DFT results

With rSCAN, we obtain for orthorhombic Si₆C₃SnGe₂ (Fmm2) (remark: doubtful: it includes the strain energy of another functional's geometry) an energy of mixing from Si2CSn and Si2CGe in the Fmm2 structure of -0.005 meV/atom.